Computed values

formula	space group	case	functional	remark	result
rhombohedral lithium tantalum bismuth oxide (Li₁₂Ta₃BiO₁₆)	R3m	-	r2SCAN	-	calculated band gap Eg 3.09 eV
tetragonal cesium sodium telluride (CsNaTe)	P4/nmm	(100) facet, thickness t = 5.2 Å	r2SCAN+D4	-	electron affinity (EA) 0.86 eV
Cd3Sn2PbAs3Sb3	Cm	-	PET-OMat-S (machine-learned potential)	-	E_f -0.02 eV atom⁻¹
monoclinic intermetallic Au₂Ag₃In₂	C2/m	-	HISS	-	density of states N(E) averaged over approximately EF ± 0.4 eV 0.227 states/eV per atom
trigonal lanthanum bismuth selenide (La₃Bi₂Se)	P3̄m1	-	PBEsol	-	density of states N(E) averaged over approximately EF ± 0.2 eV 0.384 states/eV per atom; Hill-averaged shear modulus GH 31.62 GPa; polycrystalline Young's modulus (Hill) 80.55 GPa; C11 100.0 GPa; C12 31.73 GPa; C13 47.36 GPa
tetragonal intermetallic TiPd	P4/mmm	-	rev-vdW-DF2	-	density of states N(E) averaged over approximately EF ± 0.2 eV 1.168 states/eV per atom; average Fermi velocity 3.742 10⁵ m/s
tetragonal intermetallic BaPtIn₃	P4/nmm	V(Pt)⁰, 30 atoms per supercell	HSE06	-	density of states N(E) averaged over approximately EF ± 0.4 eV 0.408 states/eV per atom
Ta3WO6	R3	Zr substituting for Ta (site 3 of 3), 1 in 12	LDA	doubtful: it includes the strain energy of another functional's geometry	energy of substitution -1.43 eV
orthorhombic intermetallic Mg₃Hf₂ZrNi₃	Amm2	-	AM05	-	density of states N(E) averaged over approximately EF ± 0.4 eV 0.840 states/eV per atom
monoclinic In₆P₅As	Pm	Se(As), sublattice concentration 1/4	MACE-MPA-0 (machine-learned potential)	-	energy of substitution -0.29 eV
tetragonal Rh₂NdB₂C(100) slab	I4/mmm	thickness t = 5.7 Å	PBEsol	-	magnetic moment per atom 0.53 Bohr magnetons per atom
Ba4Ir3RhSb4F4	I-42m	-	PBEsol+DMFT	-	long-time d-shell moment in the paramagnet (maximum over sites) 0.093 Bohr magnetons; highest instantaneous on-site magnetic moment of the d electrons 0.991 Bohr magnetons; quasi-particle mass in units of the bare band mass 1.025
monoclinic yttrium disulfide(001) slab	P2₁/c	thickness t = 15.4 Å	LDA	-	electron affinity (EA) 4.36 eV
MgLaYAg	P4mm	(110) surface, 10.6 Å film	r2SCAN	-	surface energy 0.95 J/m²
tetragonal Zn₄Se₂STe	I4̄2m	-	PBEsol	-	V/N 22.7 Å^3/atom
trigonal vanadium tin selenide (VSn₂Se₆)	P3̄1m	-	r2SCAN+D3(BJ)	-	cell length a 6.537 angstrom; unit cell dimension c 5.929 angstrom; ρ 5.769 g/cm3; avg. NN distance rNN 2.553 angstrom; average interlayer spacing 5.929 angstrom
intermetallic MnCo₂Al	-	slab cut parallel to the (110) plane, t ≈ 10 Å, outermost Al atoms replaced with Sn	LDA	-	density of states N(E) averaged over approximately EF ± 0.2 eV 0.862 states/eV per atom; spin polarisation of the electronic states near the Fermi level 21.51 %; maximum site-projected spin moment 3.209 Bohr magnetons
monoclinic intermetallic Cr₃FeCo₈	Cm	-	PBEsol	-	E_f -0.01 eV atom⁻¹
rock-salt SnTe	Fm-3m	Ir substituting for Sn, 1 in 16	r2SCAN+rVV10	doubtful	total magnetization of the cell 1 Bohr magnetons; maximum site-projected spin moment 0.357 Bohr magnetons
BeZn4S5	I-4m2	(100) surface, 5.6 Å film	PBEsol	-	ionization potential 5.95 eV
rhombohedral Y₃NO₃	R3̄m	As(N), sublattice concentration 1/4	TASK	-	calculated maximum bandgap in the neighbourhood of the Fermi energy 2.692 eV; calculated energy separation between the highest filled and lowest empty states 2.692 eV
Sr3BSbO3	P63/mmc	Bi substituting for Sb, 1 in 6	AM05	doubtful: it includes the strain energy of another functional's geometry	energy of substitution 0.33 eV
tetragonal intermetallic Co₂PdNi(100) slab	I4̄m2	thickness t = 7.3 Å	PBEsol	-	density of states N(E) averaged over approximately EF ± 0.2 eV 1.222 states/eV per atom; spin polarisation of the electronic states near the Fermi level -73.23 %; maximum site-projected spin moment 1.979 Bohr magnetons
monoclinic tantalum cobalt telluride (TaCoTe₂)	P2₁/c	-	PBEsol+DMFT	-	long-time d-shell moment in the paramagnet (maximum over sites) 0.209 Bohr magnetons; highest instantaneous on-site magnetic moment of the d electrons 1.416 Bohr magnetons; quasi-particle mass in units of the bare band mass 1.271